| Compound | Case | Functional | Remark | Result |
|---|---|---|---|---|
| clean Cu(111) | reaction Hf(MeCp)2Me2 → C14H19Hf* + H* (by C-H scission; Hf(MeCp)2Me2 = dimethylbis(methylcyclopentadienyl)hafnium) at a full inhibitor layer of butanethiol (bound by BuSH → C4H9S* + ½ H2; 6.1 per nm²), less one molecule per cell,, simulation cell cross-section 1.48 nm² | rev-vdW-DF2//r2SCAN+rVV10 | not checked against measurements; an unconfirmed saddle | transition-state energy relative to the separated reactants 2.65 eV; barrier height measured from the adsorbed state 3.20 eV; TS energy on the inhibited surface relative to that on the uninhibited surface, each at its best site 2.11 eV |
| a-HfO2 with a surface OH coverage of 6.7 per nm² | 1-octanethiol adsorbed, simulation cell cross-section 2.39 nm² | optB88-vdW//r2SCAN+rVV10 | not checked against measurements; one patch of a glass that a learned potential made | molecular adsorption energy (negative if bound) -1.67 eV |
| TiN(111), with a full layer of O in the places of the next N, and H on one O in three, carrying the product of O-H* + Ru(dmbd)(CO)3 → O-Ru(CO)3(dmbd·H)* | reaction Ru(CO)3(dmbd·H)* + H2 → RuH(CO)3(dmbd·H)* + H* (with that H on an atom that held the fragment), 0.93 nm² cell, gas at 10 Pa | transition-state theory on optB88-vdW//r2SCAN+rVV10 | not checked against measurements; includes a rearrangement of the surface; with estimated vibrations | log10 k_fwd (k_fwd in s⁻¹, adsorbed reactant) at 250 °C 12.3 |
| methylated amorphous SiO2 (a model of SiOCH), with 2.8 Si-CH3 and 1.4 OH per nm², carrying the product of O-H* + CoCp(CO)2 → O-Co(CO)2* + CpH | H2 adsorbed, simulation cell cross-section 1.45 nm² | r2SCAN+rVV10 | one patch of a glass that a learned potential made; the slab may have a lower form | shortest adsorbate–surface H–Co distance (H of the adsorbate, Co of the surface) 1.70 Å; Δd/d0 of the molecule's most elongated H-H bond upon adsorption 7 %; q_Bader of the adsorbed molecule 0.05 e |